Q: What does HSE06 on r2SCAN geometries give for a Ga atom (bonded to 4 O; 2.36 Å from the defect) at an O vacancy (charge +2; the missing O was bonded to 1 In, 1 Ga and 1 Zn; nearest metals In at 2.1 Å, Zn at 2.2 Å, Ga at 2.4 Å, Zn at 2.9 Å and Zn at 3.0 Å) in amorphous InGaZnO4 (remark: such values missed their lab check; a learned potential made the glass)?
A: The ⁷¹Ga quadrupolar coupling constant C_Q is 22.2 MHz.